ωB97X-D3(BJ) predicts that gaseous Zr(OEt)4⁻ (doublet, anion of: tetraethoxozirconium) (remark: the ion is at best metastable) has a shortest Zr-O distance (center to ligand) of 2.019 Å, a longest Zr-O distance (center to ligand) of 2.041 Å, a smallest O-Zr-O angle of 89 degrees and a largest O-Zr-O angle of 151 degrees.
PBE0-D3(BJ) gives gaseous Zr(OMe)4(PH3) a shortest Zr-O distance (centre to ligand) of 1.922 Å, a longest Zr-O distance (centre to ligand) of 1.946 Å, a Zr-P distance (centre to ligand) of 3.184 Å, an intrinsic atomic orbital charge on the central Zr of 1.56 e and a Bader charge on the central Zr of 2.64 e.
PBE0-D3(BJ) predicts that gaseous Zr(OMe)4(OH2) has a shortest Zr-O distance (centre to ligand) of 1.931 Å, a longest Zr-O distance (centre to ligand) of 2.442 Å, an intrinsic atomic orbital charge on the central Zr of 1.63 e and a Bader charge on the central Zr of 2.65 e.
PBE0-D3(BJ) gives gaseous Zr(OMe)4(NHMe2) a shortest Zr-O distance (centre to ligand) of 1.931 Å, a longest Zr-O distance (centre to ligand) of 1.971 Å, a Zr-N distance (centre to ligand) of 2.467 Å, an intrinsic atomic orbital charge on the central Zr of 1.61 e and a Bader charge on the central Zr of 2.65 e.
ωB97X-D3(BJ) gives gaseous ZrO(OH)2⁺ (doublet, cation of: dihydroxooxozirconium) a shortest Zr-O distance (center to ligand) of 1.865 Å, a longest Zr-O distance (center to ligand) of 1.945 Å, a smallest O-Zr-O angle of 108 degrees and a largest O-Zr-O angle of 119 degrees.
PBE0-D3(BJ) gives gaseous Zr(OMe)4(NH3) a shortest Zr-O distance (centre to ligand) of 1.928 Å, a longest Zr-O distance (centre to ligand) of 1.971 Å, a Zr-N distance (centre to ligand) of 2.458 Å, an intrinsic atomic orbital charge on the central Zr of 1.62 e and a Bader charge on the central Zr of 2.65 e.
r2SCAN meta-GGA gives O2Zr [P42/nmc, tetragonal] (tetragonal structure, in shear on (010) along [001], other stresses relaxed) a shortest Zr-O distance (among the unstrained crystal's neighbours, at the highest stress) of 2.06 Å and a longest Zr-O distance (among the unstrained crystal's neighbours, at the highest stress) of 2.55 Å.